C8H9NO5S in P-1 / r2SCAN+rVV10 / nearest-neighbour bond length d(H–O): 0.98 angstrom / nearest-neighbour bond length d(C–H): 1.08 angstrom / nearest-neighbour bond length d(C–O): 1.22 angstrom / nearest-neighbour bond length d(C–N): 1.34 angstrom / shortest C–C distance: 1.38 angstrom / nearest-neighbour bond length d(C–S): 1.75 angstrom
CuO<sub>4</sub>PdZn in Imma / DFT-r2SCAN / nearest-neighbour bond length d(Cu–O): 1.96 angstrom / nearest-neighbour bond length d(Zn–O): 1.97 angstrom / nearest-neighbour bond length d(Pd–O): 2.01 angstrom
Au<sub>3</sub>Pt<sub>2</sub>Y in Imm2 / DFT-r2SCAN / shortest Au–Au distance: 2.69 angstrom / nearest-neighbour bond length d(Pt–Au): 2.69 angstrom / nearest-neighbour bond length d(Y–Pt): 3.09 angstrom
IrLa<sub>8</sub>PtRh<sub>2</sub> in P2/m / DFT-r2SCAN / nearest-neighbour bond length d(La–Ir): 2.83 angstrom / nearest-neighbour bond length d(La–Rh): 2.83 angstrom / nearest-neighbour bond length d(La–Pt): 2.90 angstrom
Ca<sub>3</sub>Cu<sub>2</sub>O<sub>12</sub>V<sub>3</sub> in Fddd / r2SCAN+U / nearest-neighbour bond length d(V–O): 1.71 angstrom / nearest-neighbour bond length d(Cu–O): 2.04 angstrom / nearest-neighbour bond length d(Ca–O): 2.40 angstrom
Ce<sub>2</sub>Cs<sub>5</sub>F<sub>12</sub> in C2/m / r2SCAN+U / nearest-neighbour bond length d(Ce–F): 2.27 angstrom / nearest-neighbour bond length d(Cs–F): 2.78 angstrom
CsNa(ClO4)2 in R-3m / DFT-r2SCAN / nearest-neighbour bond length d(Cl–O): 1.44 angstrom / nearest-neighbour bond length d(Na–O): 2.51 angstrom / nearest-neighbour bond length d(Cs–O): 3.22 angstrom
Co<sub>3</sub>Fe<sub>5</sub> in Immm / DFT-r2SCAN / nearest-neighbour bond length d(Fe–Co): 2.45 angstrom
NOTe<sub>2</sub>Y<sub>3</sub> in Pnma / DFT-r2SCAN / nearest-neighbour bond length d(Y–N): 2.13 angstrom / nearest-neighbour bond length d(Y–O): 2.20 angstrom / nearest-neighbour bond length d(Y–Te): 3.05 angstrom
AgCaSe<sub>3</sub>Y in C2/m / DFT-r2SCAN / nearest-neighbour bond length d(Ag–Se): 2.61 angstrom / nearest-neighbour bond length d(Y–Se): 2.87 angstrom / nearest-neighbour bond length d(Ca–Se): 3.03 angstrom
BaCaSb<sub>4</sub> in Pm / r2SCAN+rVV10 / shortest Sb–Sb distance: 2.90 angstrom / nearest-neighbour bond length d(Ca–Sb): 3.30 angstrom / nearest-neighbour bond length d(Ba–Sb): 3.50 angstrom
GaSe<sub>2</sub>Te in P1 / r2SCAN+rVV10 / nearest-neighbour bond length d(Ga–Se): 2.38 angstrom / nearest-neighbour bond length d(Te–Se): 2.57 angstrom